First-principles data

* 4H-SiC, phosphorus–scandium complex (P_{C}–Sc_{Si}), 4H polytype, charge +1, spin 1/2, on the quasi-cubic site of C and the quasi-cubic site of Si, about Cs symmetry, nucleus: C with 3 Si at 1.83 to 1.85 Å and 1 Sc at 2.07 Å, 3.68 Å from the atom with the most spin, mean of 2 alike: DD-PBE0 on HSE06 geometries net spin within the atom's Voronoi cell 0.024 electrons
* monoclinic HfO2 [P21/c, monoclinic], tungsten–vacancy complex (W_{Hf}–v_{O}), charge +2, spin 1, on the O site with 3 Hf at a mean 2.08 Å, about C1 symmetry, nucleus: Hf with 7 O at 2.04 to 2.35 Å, 3.48 Å from the atom with the most spin: HSE06 net spin within the atom's Voronoi cell 0.005 electrons, PAW-sphere s spin population of the atom 0.001 electrons, integrated p spin density inside the atomic PAW sphere 0.001 electrons, d-projected spin magnetization within the atom's PAW sphere 0.002 electrons